{"compound": "MnV", "space_group": "Pm-3m", "method": "PBEsol", "second-order elastic constant C44 [GPa]": 98.44, "isotropic Poisson ratio (VRH)": 0.288, "polycrystalline longitudinal elastic wave velocity vl [km s⁻¹]": 7.572, "vt (polycrystal) [km s⁻¹]": 4.132, "Debye temperature (elastic) [K]": 607.4}
{"compound": "Al3NP2", "space_group": "P3m1, trigonal", "method": "PBEsol", "second-order elastic constant C44 [GPa]": 41.88, "isotropic Poisson ratio (VRH)": 0.300, "Vickers hardness HV from an empirical formula [GPa]": 7.115, "polycrystalline longitudinal elastic wave velocity vl [km s⁻¹]": 8.002, "vt (polycrystal) [km s⁻¹]": 4.274, "Debye temperature (elastic) [K]": 554.6}
{"compound": "Cd4Rh2HgSi", "space_group": "R3m, rhombohedral", "method": "PET-OMAD-S (machine-learned potential)", "second-order elastic constant C44 [GPa]": 12.69}
{"compound": "NbW3CN3", "space_group": "P3m1, trigonal", "method": "PET-OMat-S (machine-learned potential)", "second-order elastic constant C44 [GPa]": 117.5, "isotropic Poisson ratio (VRH)": 0.294, "polycrystalline longitudinal elastic wave velocity vl [km s⁻¹]": 6.433, "vt (polycrystal) [km s⁻¹]": 3.477, "Debye temperature (elastic) [K]": 525.2}
{"compound": "Ta2Nb3C5", "space_group": "R-3m, rhombohedral", "method": "PET-MAD-S 1.6 (machine-learned potential)", "second-order elastic constant C44 [GPa]": 184.4, "isotropic Poisson ratio (VRH)": 0.273, "polycrystalline longitudinal elastic wave velocity vl [km s⁻¹]": 6.263, "vt (polycrystal) [km s⁻¹]": 3.502, "Debye temperature (elastic) [K]": 517.8}
{"compound": "BaSrTi2S6", "space_group": "P4/mmm, tetragonal", "method": "SevenNet-l3i5 (machine-learned potential)", "second-order elastic constant C44 [GPa]": 25.30, "isotropic Poisson ratio (VRH)": 0.328, "polycrystalline longitudinal elastic wave velocity vl [km s⁻¹]": 5.701, "vt (polycrystal) [km s⁻¹]": 2.887, "Debye temperature (elastic) [K]": 342.1}
{"compound": "In5PAs4", "space_group": "I-4m2, tetragonal", "method": "MACE-MPA-0 (machine-learned potential)", "second-order elastic constant C44 [GPa]": 31.94, "isotropic Poisson ratio (VRH)": 0.325, "Vickers hardness HV from an empirical formula [GPa]": 3.335, "polycrystalline longitudinal elastic wave velocity vl [km s⁻¹]": 4.060, "vt (polycrystal) [km s⁻¹]": 2.067, "Debye temperature (elastic) [K]": 224.3}
{"compound": "CdHgTe2", "space_group": "P3m1, trigonal", "method": "PET-MAD-S 1.6 (machine-learned potential)", "second-order elastic constant C44 [GPa]": 11.29, "isotropic Poisson ratio (VRH)": 0.341, "polycrystalline longitudinal elastic wave velocity vl [km s⁻¹]": 2.933, "vt (polycrystal) [km s⁻¹]": 1.441, "Debye temperature (elastic) [K]": 146.7}